Compound	Space group	System	Method	Cleaving energy [J m⁻²]
GeSb2Se2Te2	R3m, no. 160	isolated sheet, 2-layer stack	LDA	0.46
Hf2VS4Se2	Cm, no. 8	isolated sheet, 2-layer stack	PBE+D3(BJ)	0.48
CdCl2-type MgCl2	-	isolated sheet, 4-layer stack	PET-OMat-S+D3(BJ) (machine-learned potential)	0.22
ordered GeS0.5Se0.5	Pmc2_1, no. 26	isolated sheet, 2-layer stack	rev-vdW-DF2	0.49